Simulation summary

Al2WO6 in P321, neutral O vacancy by r²SCAN+U => vacancy-induced Δμ$_{tot}$ 2 μB